## [Pt(C₃H₄N₂)(OH)(H₂O)₂]⁺ dissolved in water, square planar, singlet, ligand bound by 1 ring N, protonated at ring N; ligand, in any protonation state: pyrazole
B3LYP-D4/C-PCM with 12 explicit outer waters results
average Pt–N(ring) bond length: 1.993 Å
average platinum–hydroxide bond distance: 2.007 Å
mean Pt–O(H2O) bond length: 2.079 Å
H-bond count with outer waters (solute as donor): 5
number of hydrogen bonds donated to the solute by outer-shell water molecules: 2